Calculated properties

Task: estimate the DFT-r2SCAN result for Sr3Ta2O8 (strontium tantalum oxide) [R-3m, #166] (uniaxial strain ∥ [1-100]: +2%, transverse dimensions constant) (remark: doubtful).
Answer: orientationally averaged effective hole mass (harmonic average) 2.323 m₀

Q: What does SOGGA11 give for 2H-silver aluminate (remark: doubtful)?
A: The orientationally averaged effective hole mass (harmonic average) is 3.011 m₀.

Task: estimate the TASK result for As4 Ge1 S7 [P-3m1, #164] (at the lattice parameters of GeSb4S7).
Answer: orientationally averaged effective hole mass (harmonic average) 1.087 m₀

Q: What does DFT-r2SCAN give for LuAgMo2O8 (lutetium silver molybdenum oxide) [P-3m1, #164] (15 GPa)?
A: The orientationally averaged effective hole mass (harmonic average) is 3.183 m₀.

Q: What does DFT-PBEsol give for Ca1 Cl6 In1 Pb1 Tl1 [R3, #146] (remark: doubtful)?
A: The orientationally averaged effective hole mass (harmonic average) is 5.254 m₀.

Task: estimate the SG4 result for Ca1 Cu1 Sb1 Te3 [P2_1/m, #11] (remark: doubtful).
Answer: orientationally averaged effective hole mass (harmonic average) 0.593 m₀

Task: estimate the N12 result for SnTeS4 [P2/m] (remark: doubtful).
Answer: orientationally averaged effective hole mass (harmonic average) 0.759 m₀

Q: What does DFT (LDA) give for Cl6 Cs1 Na1 Rb1 Y1 [F-43m, #216] ((001) in-plane biaxial strain of -2.4%) (remark: doubtful)?
A: The orientationally averaged effective hole mass (harmonic average) is 1.543 m₀.

Q: What does MS1 give for beta-gallium(II) sulfide (under uniaxial strain of -0.75% in the [11-20] direction)?
A: The orientationally averaged effective hole mass (harmonic average) is 0.570 m₀.

Q: What does r2SCAN+rVV10 give for Se1 Sn2 Te1 [Cm, #8] (at the lattice parameters of Pb2SeTe)?
A: The orientationally averaged effective hole mass (harmonic average) is 0.263 m₀ and the median optical transition energy E_med is 2.607 eV.

Q: What does r2SCAN+rVV10 give for C4 Fe1 O4 [Ibam, #72] (under uniaxial strain of +1% in the [100] direction)?
A: The orientationally averaged effective hole mass (harmonic average) is 2.736 m₀, the total energy per atom referenced to zero strain is -0.043 meV atom⁻¹ and the axial stress under uniaxial loading (tensile positive) is 0.248 GPa.

Q: What does DFT (LDA) give for Bi4 S3 Te3 [Cm, #8]?
A: The orientationally averaged effective hole mass (harmonic average) is 0.217 m₀.